First-principles data

We ran r²SCAN+rVV10 on amorphous Al70Zr12Ba11Si7 oxide (remark: a learned potential made the glass) and found that its mean Born charge (Al) is 2.73 e, its mean Born charge (Ba) is 2.70 e, its mean Born charge (O) is -1.93 e, its mean Born charge (Si) is 3.14 e and its mean Born charge (Zr) is 4.45 e.
When SiZrON glass (26.1 at.% Si, 8.7 at.% Zr, 56 at.% O and 9.1 at.% N) is calculated with r²SCAN+rVV10 (remark: a learned potential made the glass), the mean Born charge (N) is -2.25 e, the mean Born charge (O) is -1.91 e, the mean Born charge (Si) is 3.37 e and the mean Born charge (Zr) is 4.54 e.
We ran r²SCAN+rVV10 on silicon zinc titanium oxide glass (Zn/(Si+Zn+Ti) = 0.19, Ti/(Si+Zn+Ti) = 0.18) (remark: a learned potential made the glass) and found that its mean Born charge (O) is -1.78 e, its mean Born charge (Si) is 3.40 e, its mean Born charge (Ti) is 3.94 e and its mean Born charge (Zn) is 2.06 e.
We ran r²SCAN+rVV10 on B₀.₃₆₈C₀.₆₃₂:H glass (32 at.% H, 2.374 g/cm3) (remark: a learned potential made the glass; the glass is under strong stress) and found that its mean Born charge (B) is 1.29 e, its mean Born charge (C) is -0.71 e and its mean Born charge (H) is -0.05 e.
We ran r²SCAN+rVV10 on Ge-Se-Te-S glass (30 at.% Se, 26 at.% Te and 10 at.% S, balance Ge) (remark: a learned potential made the glass) and found that its mean Born charge (Ge) is 2.28 e, its mean Born charge (S) is -1.85 e, its mean Born charge (Se) is -1.50 e and its mean Born charge (Te) is -0.53 e.
When AlSiYON glass (17.6 at.% Al, 11.7 at.% Si, 9.8 at.% Y, 53.6 at.% O and 7.3 at.% N) is calculated with r²SCAN+rVV10 (remark: a learned potential made the glass), the mean Born charge (Al) is 2.74 e, the mean Born charge (N) is -2.24 e, the mean Born charge (O) is -1.96 e, the mean Born charge (Si) is 3.17 e and the mean Born charge (Y) is 3.65 e.
We ran r²SCAN+rVV10 on amorphous Si51Li34Ge15 oxide (remark: a learned potential made the glass) and found that its mean Born charge (Ge) is 3.27 e, its mean Born charge (Li) is 1.06 e, its mean Born charge (O) is -1.66 e and its mean Born charge (Si) is 3.18 e.
When As-Te-Se glass (40 at.% Te and 11 at.% Se, balance As) is calculated with r²SCAN+rVV10 (remark: a learned potential made the glass), the mean Born charge (As) is 0.79 e, the mean Born charge (Se) is -1.57 e and the mean Born charge (Te) is -0.56 e.
When amorphous Sb25Ge10Se55S10 is calculated with r²SCAN+rVV10 (remark: a learned potential made the glass), the mean Born charge (Ge) is 2.66 e, the mean Born charge (S) is -1.90 e, the mean Born charge (Sb) is 3.06 e and the mean Born charge (Se) is -1.52 e.
We ran r²SCAN+rVV10 on amorphous In20Ge10As6Se64 (remark: a learned potential made the glass) and found that its mean Born charge (As) is 2.32 e, its mean Born charge (Ge) is 2.51 e, its mean Born charge (In) is 3.00 e and its mean Born charge (Se) is -1.55 e.
When bismuth aluminum tellurium oxide glass (Bi₀.₁₃Al₀.₀₈Te₀.₇₉O₁.₈₉₅) is calculated with r²SCAN+rVV10 (remark: a learned potential made the glass), the mean Born charge (Al) is 3.25 e, the mean Born charge (Bi) is 4.43 e, the mean Born charge (O) is -2.20 e and the mean Born charge (Te) is 4.25 e.
We ran r²SCAN+rVV10 on Se-Ge glass (16 at.% Ge, balance Se) (remark: a learned potential made the glass) and found that its mean Born charge (Ge) is 2.33 e and its mean Born charge (Se) is -0.44 e.